Calculated properties

Crystal  Space group  System  Theory  Calculated direct band gap [eV]
orthorhombic ordered In₀.₂₅Al₀.₇₅As₀.₇₅Sb₀.₂₅  Amm2  -  PBEsol+D3  0.560
RbLiGeF6  P312  -  evGW@r2SCAN  12.55
monoclinic C₅H₅NO₃S  P2₁/c  at 2 GPa  DD-RSH-CAM  5.860
In2AlGaS4  C2  -  PBEsol  0.686
monoclinic CsKLaBiS₄  P2/m  -  HSE06  2.899
brownmillerite Sr2In2O5  Ima2  -  PBEsol  0.968
zinc metasilicate ilmenite  -  -  HSE06  6.108
tetragonal cesium silver oxide CsAgO  I4/mmm  on the lattice of CsAuO  r2SCAN+D4  1.872